| Crystal | Case | Method | Remark | Shortest Si–Si bond length [Å] | Maximum bond distance r_max(Si–Si) [Å] | Length of the Si-I bond to the adsorbed species [Å] |
|---|---|---|---|---|---|---|
| Cl/Si(100)-(2×1) (1 ML, one Cl per dimer atom) | surface Si atom (bonded to 3 Si, and to I of the adsorbate; 1.9 Å below the adsorbate-free surface's top heavy atom) beside reacted HfI4 (split into ClHfI3 (with Cl from the slab, with no bond to the surface) and I (on Si)), 0.85 nm⁻² coverage | r2SCAN+rVV10 | other products may be lower | 2.36 | 2.42 | 2.45 |